[optB88-vdW//rev-vdW-DF2] surface reaction CH3CHCHCCH_ads → CH3CCHCCH_ads + H_ads on IrAl(110), Al/Ir termination (remark: the same calculation in rev-vdW-DF2 missed its lab check): forward activation barrier from the adsorbed reactant = 0.80 eV, transition-state energy relative to the gas-phase reactant = -1.81 eV